{"compound": "Er-substituted m-phase HfO₂ (P21/c) with an Er cation fraction of 6.25% and a compensating O-vacancy fraction of 1.56%", "system": "lattice-matched to the polar phase's (001) plane under 0% biaxial strain, own minimum-energy orientation, cation disorder from a single Hf₃₀Er₂O₆₃ SQS", "method": "r²SCAN+rVV10", "mean Born effective charge of Er [e]": 3.85, "mean Born effective charge of Hf [e]": 5.10, "mean Born effective charge of O [e]": -2.55}
{"compound": "Er-substituted m-phase Hf₀.₅Zr₀.₅O₂ (P21/c) with an Er cation fraction of 6.25% and a compensating O-vacancy fraction of 1.56%", "system": "lattice-matched to the polar phase's (001) plane under +2% biaxial strain, own minimum-energy orientation, cation disorder from a single Hf₁₅Zr₁₅Er₂O₆₃ SQS", "method": "r²SCAN+rVV10", "mean Born effective charge of Er [e]": 3.87, "mean Born effective charge of Hf [e]": 5.14, "mean Born effective charge of Zr [e]": 5.23, "mean Born effective charge of O [e]": -2.59}